DFT results

## rhombohedral Y3Au4 (R-3, rhombohedral)
DFT (r2SCAN) results
permittivity at 633 nm (ε1): -9.7
permittivity at 633 nm (ε2): 11